F trapped at a vacancy of Ta in Ta4N5 [I4/m] was studied in PBEsol on rescaled r²SCAN geometries (remark: not checked against measurements), where its log₁₀(N_vac/N_host) for a trapped F fraction of 0.5 at T = 100 °C equals -15.6, its log₁₀(N_vac/N_host) for a trapped F fraction of 0.5 at T = 400 °C equals -8.8 and its log₁₀(N_vac/N_host) for a trapped F fraction of 0.5 at T = 800 °C equals -5.6.
Fe on Ga's site next to Sn on Ga's site in wurtzite GaN [P63mc] (charge 0, spin 2, about Cs symmetry, nucleus: N with 2 Ga at 1.92 Å, 1 Sn at 2.00 Å and 1 Fe at 2.10 Å, 2.1 Å from the atom with the most spin) was studied in HSE06, where its isotropic ¹⁴N hfcc equals 4.22 MHz, its ¹⁴N anisotropic hyperfine constant b (A∥ = a + 2b) equals 0.59 MHz, its e²Qq/h (¹⁴N) equals -1.66 MHz, its quadrupolar asymmetry parameter η_Q equals 0.76, its spin density integrated over the atom's Voronoi cell equals 0.048 electrons and its atomic s spin population ρ_s (PAW sphere) equals 0.005 electrons.
H2 adsorbed on Si-terminated PtSi(011) (axes b < a < c) precovered with 5.1 CH3 per nm² (simulation cell of 1.58 nm² in the surface plane) was studied in r²SCAN+rVV10//rev-vdW-DF2 (remark: the same calculation in rev-vdW-DF2 missed its lab check on clean surfaces), where its energy of adsorption (negative = exothermic) equals -0.04 eV.
Within DD-PBE0 on HSE06 geometries, interstitial tantalum (Ta_i) in 4H-CSi (4H polytype, charge +2, spin 1/2, about Cs symmetry, nucleus: C with 4 Si at 1.86 to 2.06 Å and 1 Ta at 2.19 Å, 2.19 Å from the atom with the most spin, mean of 2 alike) is found to have an A_iso(¹³C) of 0.02 MHz, a ¹³C anisotropic hyperfine parameter b (A∥ = a + 2b) of 5.22 MHz and a spin density integrated over the atom's Voronoi cell of 0.059 electrons.
Within harmonic transition-state theory on RPBE//rev-vdW-DF2, the reaction Co(iPr-dad)2* → Co(iPr-dad)* + iPr-dad* on Co/Si-terminated CoSi(100) precovered with 3.8 I per nm² (1.56 nm² cell, iPr-dad: 1,4-diisopropyl-1,4-diazabutadiene) (remark: the barrier may be too high, as the path starts above the reactants' lowest state; the search may have missed a lower arrangement of the layer; a lower path may have been missed; DFT didn't follow the whole path; may be too fast, as any rise to the separated fragments isn't counted; the reactant is unbound in this method, so this means little) is found to have a log10(k_f/s⁻¹) at 200 °C of -9.8, a log10(k_f/s⁻¹) at 300 °C of -5.9 and a log10(k_f/s⁻¹) at 400 °C of -3.1.
Within HSE06-D3(BJ)//r²SCAN+rVV10, the etch step CH2F2(g) → CH2F (on 1 Al and 1 O) + F (on 1 Al) (CH2F2 breaking its C-F bond) on bare amorphous Al2O3 (1.11 nm² cell) (remark: not checked against measurements; one patch of a glass that a learned potential made) is found to have a binding energy of the reactant to the surface (negative if bound) of -0.68 eV and an energy of the product state with respect to the non-interacting reactants of -2.63 eV.
Within r²SCAN on HSE06 geometries, zirconium-site yttrium complexed with oxygen-site carbon (Y_Zr–C_O) in HfO4Zr [Pc] (polar orthorhombic phase, Hf and Zr in alternate (001) planes, charge +2, spin 1/2, on the O site with 2 Hf and 2 Zr at a mean 2.19 Å, about C1 symmetry, nucleus: O with 1 C at 1.39 Å, 2 Zr at 2.19 to 2.36 Å and 1 Hf at 2.27 Å, 1.39 Å from the atom with the most spin) is found to have a ¹⁷O quadrupolar coupling constant C_Q of -6.79 MHz and a spin density integrated over the atom's Voronoi cell of 0.081 electrons.
Within ωB97M-V//ωB97X-D3(BJ), the gas-phase dissociation Cr(CO)5(NCMe) → Cr(CO)5 + MeCN (NCMe: acetonitrile) (remark: not checked against measurements) is found to have a BDE(0 K) of 1.21 eV.
the gas-phase reaction MoH2Cp2 + SiF(OH)(OSiH3)2 → MoH(OSiF(OSiH3)2)Cp2 + H2 (second reactant: a molecular model of a silanol beside a fluoride; surface modeled: silica) was studied in r²SCAN-D4//ωB97X-D3(BJ) (remark: not checked against measurements), where its ΔH‡ (298 K, singlet path, vs. separated reactants) equals 133.9 kJ/mol.
F-43m InP containing 6.1×10²⁰ cm⁻³ of Ga_In defects (3.12% of In sites) (neutral dopants in a periodic supercell, lattice constants fixed at the undoped r2SCAN+rVV10 values, without SOC) was studied in TASK on r²SCAN geometries (remark: not checked against measurements), where its electron–dopant coupling strength (RMS matrix element × cell volume, Δk = 0.93 Å⁻¹, 0.90 eV from the CB edge) equals 71 eV Å³.
An In atom (neighbours O at 2.10, 2.17, 2.18, 2.18 and 2.26 Å; nearest metal In at 3.27 Å) in amorphous 3:1:1 indium-gallium-zinc oxide (melt-quench model no. 8, without defects) was studied in HSE06 ΔSCF on r²SCAN geometries (remark: not checked against measurements; a learned potential made the glass), where its In 3d core-level binding energy shift relative to the In average in the defect-free film equals 0.43 eV.
Within rev-vdW-DF2, the dissociation of adsorbed BH3 into adsorbed BH2 and H on B-precovered Mo(321) (16.2 B atoms per nm²) (simulation cell of 1.11 nm² in the surface plane) (remark: not checked against measurements; the search may have missed a lower arrangement of the layer) is found to have an energy change of the surface reaction, each species adsorbed on its own of -0.09 eV.
Within r²SCAN+rVV10, a monolayer of SnS-type SnSiTe2 whose upper sublayer holds Si and Te and whose lower sublayer holds Sn and Te (whole-layer polarization reversal at constant lattice, s the path length counting all atoms) (remark: not checked against measurements) is found to have a ΔE at s = 0.12 Å relative to the starting configuration of 20.9 meV per 4-atom cell, a ΔE at s = 0.23 Å relative to the starting configuration of 65.1 meV per 4-atom cell, a ΔE at s = 0.37 Å relative to the starting configuration of 134.7 meV per 4-atom cell, a ΔE at s = 0.47 Å relative to the starting configuration of 168.3 meV per 4-atom cell, a ΔE at s = 0.59 Å relative to the starting configuration of 184.0 meV per 4-atom cell and a ΔE at s = 0.73 Å relative to the starting configuration of 160.0 meV per 4-atom cell.
Within PBE0-D3(BJ)/SMD//B3LYP-D4, the aqueous cleavage of the Si-B bond of SiH2(OH)-BH3⁻ (a cluster model of boron-doped silicon) by OH⁻ with N(CH3)4⁺ (3 further explicit waters, etchant at 1 mol/L, its parts already together, direct path with no adduct) (remark: this method missed its lab check) is found to have a maximum Gibbs energy rise from the reactants or any minimum to a later transition state at 25 °C of 134.0 kJ/mol and a lg(k/s⁻¹) per bond from Eyring theory at 25 °C and c(preassociated etchant) = 1 mol/L of -10.7.
An N atom (in C4H13HfN2O; bonded to 2 C and Hf; one of 2 alike) of the adsorbed product of the step O-Hf(C5H5)(NMe2)2* + H2O → O-Hf(NMe2)2(OH)* + CpH (earlier: HfCp(NMe2)3 binds at O-H and loses NMe2 as HNMe2) on α-cristobalite SiO2 (101) with silanol number α_OH = 4.9 nm⁻² (single silanols) (coverage = 0.61/nm2) was studied in r²SCAN ΔSCF on r²SCAN+rVV10 geometries (remark: not checked against measurements; the product may have lower forms), where its core-level N 1s binding-energy shift relative to N bonded to 2 C and Hf in gaseous HfCp(NMe2)3, a mean over 3 such atoms equals 0.69 eV, its initial-state N 1s chemical shift relative to N bonded to 2 C and Hf in gaseous HfCp(NMe2)3, averaged over 3 such sites equals 1.04 eV and its ΔE_FS(N 1s) relative to N bonded to 2 C and Hf in gaseous HfCp(NMe2)3, mean over 3 such atoms equals -0.35 eV.
An O atom (bonded to 1 Ga and 2 Zn at 1.81 to 1.95 Å) in amorphous 1:1:4 indium-gallium-zinc oxide (melt-quench model no. 5, without defects) was studied in r²SCAN with semicore states (remark: such values missed their lab check; a learned potential made the glass), where its ¹⁷O C_Q equals -4.33 MHz.
the aqueous cleavage of the Si-H bond of SiH3-H by F⁻ with NH4⁺ (associative mechanism, 3 additional explicit waters, preformed etchant complex at 1 mol/L) was studied in ωB97M-V/C-PCM//B3LYP-D4 (remark: this method missed its lab check), where its ΔG of the reactant complex vs. separated reactants (25 °C) equals 31.0 kJ/mol, its free energy of the Si–F bond-forming transition state TS1 relative to the isolated reactants at 25 °C equals 59.7 kJ/mol, its relative Gibbs energy of the intermediate adduct (25 °C, separated reactants taken as zero) equals 51.3 kJ/mol, its free energy of the Si–H cleavage/H-transfer transition state TS2 at 25 °C relative to the reactants at infinite separation equals 84.7 kJ/mol and its product-complex free energy at 25 °C, referenced to the free reactants equals -35.2 kJ/mol.
the formation of [La(C2H6O7P2)(H2O)6]⁺(aq) from [La(C2H7O7P2)(H2O)7]²⁺(aq) with release of H⁺ and H2O into solution (ligand, in any protonation state: 1-hydroxyethane-1,1-diphosphonate) was studied in ωB97M-V/SMD//B3LYP-D4 with 12 explicit outer waters (remark: this method missed its lab check; the method's mean absolute error on like measurements is 1.6 log units), where its acid ionization constant (pK_a) at 25 °C equals -3.5 and its Δ_rG° at 25 °C equals -20.1 kJ/mol.
Within r²SCAN ΔSCF on HSE06 geometries, an N atom (bonded to 2 Si at 1.74 to 1.75 Å and 1 Ga at 1.97 Å; 0.0 Å from the defect's centre; 1.3 Å into the amorphous Si3N4 from the interface at the Ga face (0001) of GaN) at an N dangling bond (backed by two Si and one Ga) (charge 0; spin moment 1 μB; 1.3 Å into the amorphous Si3N4 from the interface at the Ga face (0001) of GaN) in a stack of Si3N4 on the polar faces of GaN (remark: atoms' shifts narrowly missed their lab check; one small model of the interface; the mean of any spin-split line; the carrier is trapped on other atoms nearby; includes this model's interface dipole) is found to have a N 1s XPS peak shift towards higher binding energy from the mean peak position inside defect-free GaN of -0.38 eV.
Within r²SCAN, F-43m BAs containing 5.7×10²⁰ cm⁻³ of Ge_As defects (1.56% of As sites) (neutral dopants on a regular lattice, r2SCAN cell of the dopant-free crystal, SOC off) (remark: not checked against measurements) is found to have an rms hole–impurity matrix element times supercell volume at momentum transfer 0.57 Å⁻¹, 0.35 eV from the band edge of 33 eV Å³.
An O atom (neighbours Ga at 1.81 Å (which has 4 O), Zn at 1.89 Å (4 O), Zn at 1.94 Å (4 O)) in amorphous In-Ga-Zn oxide (In:Ga:Zn = 5:1:6) (defect-free, quenched sample 6, 1 eV broadening, energy scale calibrated to ZnO's measured peak) was studied in r²SCAN with a full core hole (remark: such values missed their lab check; a learned potential made the glass), where its onset energy of the oxygen K-edge NEXAFS spectrum at the 0.25 Mb level equals 532.07 eV, its centre of gravity of the oxygen K-edge X-ray absorption spectrum over 528–548 eV equals 538.80 eV, its E_peak (O K-edge XAS, peak 1 of 3) equals 535.7 eV, its absorption peak position E_peak at the O K edge (peak 2 of 3) equals 538.0 eV and its E_peak (O K-edge absorption, peak 3 of 3) equals 546.3 eV.
extra H atom at an interstitial site near the amorphous HfO2/amorphous SiO2 interface (on the a-HfO2 side, 0.1 Å from interface 1, bonds: 1 O at charge +1, 1 Si at charge -1) was studied in HISS (remark: one site in one model; a metastable level in HSE06; includes a wider rearrangement of the stack; the H stays a proton, with its electrons on the stack's own atoms; not converged with the cell's size; the same calculation in HSE06 missed its lab check), where its Fermi level above the amorphous HfO2 VBM at which charge states 0 and -1 have equal formation energy equals 2.57 eV.
C on Si's site near the interface of nitrided SiO2 on the polar faces of 4H-SiC (1.1 Å into the 4H-SiC from interface 2, the C face, (000-1), of 4H-SiC against nitrided SiO2, at a site bonded to 2 C + 2 N) was studied in HISS (remark: one site in one model; includes a wider rearrangement of the stack; its rebonding leaves an atom further out short of a bond; the same calculation in HSE06 missed its lab check), where its disproportionation energy U_eff for 2 D^q → D^(q+1) + D^(q−1), q = 0 equals 0.00 eV.
Within r²SCAN, wurtzite AlN with 16.7% Ca and 16.7% Ti on the cation sublattice ((0001)-oriented film at 0% epitaxial strain, biaxial, one Al32Ca8Ti8N48 special quasirandom structure, uniform switching through the hexagonal layered (h-BN-type) phase) (remark: the same calculation in r2SCAN+rVV10 missed its lab check; real films switch at far lower fields) is found to have an intrinsic coercive field from the maximum slope of the switching path, forward of 31.6 MV/cm and an intrinsic switching field from the maximum slope of the energy path, backward of 29.9 MV/cm.